adsorbed Al(CH3)Cl2 on Rh(211) by optB88-vdW//rev-vdW-DF2 (remark: the same calculation in rev-vdW-DF2 missed its lab check; some starts fell apart, so it may be short-lived) -> adsorption energy (negative if bound) -2.68 eV, formation energy (against Al(s), CH4(g), HCl(g) and H2(g)) -4.46 eV
amorphous SiO2 film surface with an areal OH density of 4.1/nm², bis(cyclopentadienyl)ruthenium adsorbed on a full inhibitor layer of (dimethylamino)trimethylsilane (bound by SiMe3(NMe2) + H* → SiC3H9* + C2H7N; 2.8 per nm²), less one molecule per cell,, supercell area of 1.45 nm² by ωB97M-V//r2SCAN+rVV10 (remark: not checked against measurements; one patch of a glass that a learned potential made; the slab has a lower form) -> molecular adsorption energy (negative if bound) -0.77 eV
NiSi (space group #62), free-standing [100] NW (diameter 0.77 nm), 20 atoms per unit cell, composition Ni10Si10 by DFT-r2SCAN (remark: partly reconstructed from the ideal cut) -> density of states at the Fermi level 0.482 states/(eV atom)
amorphous Ga-Zn oxide (Ga:Zn = 1:5), O atom (bonded to 1 Ga and 2 Zn at 1.84 to 1.96 Å), defect-free, quenched sample 1 by LAK on r2SCAN geometries (remark: such values missed their lab check; a learned potential made the glass; the sign means little, as η is near 1) -> quadrupole coupling C_Q of ¹⁷O -3.78 MHz
scission of SiF3I* into SiF2I* and F* on Si-terminated MnP-type RhSi(011) (cell axes ordered b < a < c) by harmonic transition-state theory on RPBE//rev-vdW-DF2 (remark: further bonds break past the saddle) -> log10 of the backward rate constant in s⁻¹ (300 °C, per site at unit coverages) -4.7, log10 of the reaction probability per collision from the gas (300 °C) -14.2
O_i in a-In-Ga-Zn-O (In:Ga:Zn = 4:2:3) by DFT-r2SCAN (remark: a learned potential made the glass; not checked against measurements, and a related check on crystals missed) -> standard deviation over sites of the transition level (0/-2) 0.27 eV, standard deviation over sites of the transition level above valence band (0/-2) 0.26 eV
reaction Ti(Cp)* → Ti(cyclo[CCHCHCHCH])* + H* on N/Ti-terminated TiN(100) by rev-vdW-DF2 -> C-H distance in the transition state (breaking bond) 1.63 Å, magnitude of the transition state's imaginary frequency (rigid slab) 1198 cm-1, net Bader charge on the adsorbate in the transition state 0.32 e, zero-point correction to the forward barrier -0.16 eV
V_Se in free-standing monolayer GaSe by r2SCAN+rVV10 with spin–orbit coupling (remark: such values missed their lab check) -> transition level above valence band (+2/+1) -0.36 eV, transition level below conduction band (+2/+1) 2.93 eV, transition level relative to the vacuum level (+2/+1) -6.42 eV, transition level above valence band (+1/0) 0.07 eV, transition level below conduction band (+1/0) 2.50 eV, transition level relative to the vacuum level (+1/0) -5.99 eV
AlH(CH3)Cl* on Al-terminated Al3Ta(110) by optB88-vdW//rev-vdW-DF2 (remark: the same calculation in rev-vdW-DF2 missed its lab check) -> adsorption energy (negative if bound) -1.97 eV, formation energy (against Al(s), CH4(g), HCl(g) and H2(g)) -2.21 eV
pristine Ir(111), ordered monolayer of the thiol C4H10S (R-SH → RS* + ½ H2, R = butyl), areal density 5.24 nm⁻², 1-molecule supercell by BEEF-vdW on rev-vdW-DF2 geometries (remark: this kind of calculation missed its lab check; such changes were mostly too negative) -> change in work function on coating -2.16 eV
gaseous LuBr2, name: lutetium dibromide by ωB97X-D3(BJ) -> harmonic wavenumber (mode 1 of 3 in ascending order) 34 cm-1, harmonic wavenumber (mode 2 of 3 in ascending order) 224 cm-1, harmonic wavenumber (mode 3 of 3 in ascending order) 259 cm-1
amorphous In-Ga-Zn oxide (In:Ga:Zn = 1:3:2), O atom (neighbours Ga at 1.82 Å (which has 4 O), Zn at 1.97 Å (4 O), In at 2.09 Å (5 O)), defect-free, quenched sample 2, 1 eV broadening, energy scale calibrated to ZnO's measured peak by r2SCAN with a full core hole (remark: such values missed their lab check; a learned potential made the glass) -> onset of the O K-edge absorption (where the cross-section reaches 0.25 Mb) 531.96 eV, centroid of the O K-edge absorption (over 528 to 548 eV) 538.70 eV, peak energy of the O K-edge absorption (1st of 3 peaks) 535.7 eV, peak energy of the O K-edge absorption (2nd of 3 peaks) 538.2 eV, peak energy of the O K-edge absorption (3rd of 3 peaks) 545.7 eV